First-principles data

formula & symmetry & case & method & remark & result \\
\hline
tetragonal Mg$_7$La & P4/mmm & +2% biaxial strain parallel to (001), zero out-of-plane strain & PBEsol & - & lowest zone-center optical phonon frequency (negative if imaginary) 58.16 cm⁻¹ \\
LiInO2 & I41/amd & +1.2% biaxial strain in the (100) plane & PBEsol & - & lowest zone-center optical phonon frequency (negative if imaginary) 132.7 cm⁻¹; mean clamped-ion dielectric constant 4.414; direction-averaged n(0) 2.101 \\
tetragonal NbP & I4$_1$md & (110) plane strained biaxially by +3% & PBEsol & - & lowest zone-center optical phonon frequency (negative if imaginary) 174.0 cm⁻¹ \\
ReO3-type WO$_3$ & - & - & PBEsol & doubtful & lowest zone-center optical phonon frequency (negative if imaginary) -293.2 cm⁻¹ \\
orthorhombic GaAl$_2$P$_2$As & Imm2 & - & PBEsol & - & lowest zone-center optical phonon frequency (negative if imaginary) 97.16 cm⁻¹ \\
rosiaite-type SrSb$_2$O$_6$ & - & (0001) plane strained biaxially by -3.6% & PBE & - & lowest zone-center optical phonon frequency (negative if imaginary) 121.2 cm⁻¹; mean clamped-ion dielectric constant 3.350; direction-averaged n(0) 1.830; birefringence (n$_e$ − n$_o$) -0.142 \\
cubic LaAlO$_3$ & Pm$\bar{3}$m & - & PET-OMAD-S (machine-learned potential) & - & lowest zone-center optical phonon frequency (negative if imaginary) 111.4 cm⁻¹ \\
rhombohedral LaGaO$_3$ & - & (0001) plane strained biaxially by +0.75% & PBEsol & - & lowest zone-center optical phonon frequency (negative if imaginary) 34.67 cm⁻¹ \\
orthorhombic ordered Si$_{0.5}$Ge$_{0.5}$ & Ama2 & - & PET-MAD-S 1.6 (machine-learned potential) & - & lowest zone-center optical phonon frequency (negative if imaginary) 76.05 cm⁻¹ \\
tetragonal YAlN$_2$ & I4$_1$/amd & fixed YScN$_2$ cell & r2SCAN & - & lowest zone-center optical phonon frequency (negative if imaginary) -301.9 cm⁻¹ \\
monoclinic Pd$_2$Ni$_2$GeSi$_3$ & Pm & - & MACE-MPA-0 (machine-learned potential) & - & lowest zone-center optical phonon frequency (negative if imaginary) 102.9 cm⁻¹ \\
tetragonal HfNbC$_2$ & P4/mmm & (100) plane strained biaxially by -1.6% & PET-MAD-S 1.6 (machine-learned potential) & - & lowest zone-center optical phonon frequency (negative if imaginary) 165.7 cm⁻¹ \\
orthorhombic CsCdI$_2$Br & Pmmm & uniaxial strain ∥ [010]: +1.2% & PET-MAD-S 1.6 (machine-learned potential) & - & lowest zone-center optical phonon frequency (negative if imaginary) 26.57 cm⁻¹ \\
Cd2ZnS2Se & Imm2 & -3.6% uniaxial strain along [010] & PBEsol & - & lowest zone-center optical phonon frequency (negative if imaginary) 50.23 cm⁻¹ \\
LaYAl2O6 & P4/mmm & - & MACE-MPA-0+D3(BJ) (machine-learned potential) & - & lowest zone-center optical phonon frequency (negative if imaginary) -36.49 cm⁻¹ \\
tetragonal SrCuGaP$_2$ & I$\bar{4}$m2 & - & WC & - & lowest zone-center optical phonon frequency (negative if imaginary) 72.80 cm⁻¹ \\